First-principles data

When Pb_{Ga} (next to 2 N) in Ga3NAs2 (space group C2221) (site fraction 1/12) is calculated with PET-OMat-S (machine-learned potential), the substitutional energy is 1.75 eV.

We ran HSE on Sn_{Al} (site 1 of 4) in intermetallic CuAl3 (space group R-3m) (site fraction 1/24) and found that its substitutional energy is 1.02 eV.

We ran r²SCAN on As_{Ge} (site 2 of 3) in Ti3Ta3Ge4 (titanium tantalum germanide) (space group C2) (site fraction 1/12) and found that its substitutional energy is -0.23 eV.

We ran HSE on Co substituting for Pt (6-fold site) in RbPt2S3 (space group R-3m) (1 in 8) (remark: doubtful: it includes the strain energy of another functional's geometry) and found that its substitutional energy is 1.11 eV.